DFT results

Within r²SCAN+U, V$_2$Si$_2$O$_7$ in #227 is found to have an effective density of states in the valence band at room temperature of 3.8e+20 cm⁻³, a spacing between the uppermost valence band and the next one of like spin of 0.00 eV and an absolute energy difference between the majority- and minority-spin VBMs of 1.28 eV.

Within r2SCAN meta-GGA, Ca$_2$CePuN$_4$ in #10 is found to have an effective density of states in the valence band at room temperature of 1.5e+19 cm⁻³, a spacing between the uppermost valence band and the next one of like spin of 0.14 eV and an absolute energy difference between the majority- and minority-spin VBMs of 0.93 eV.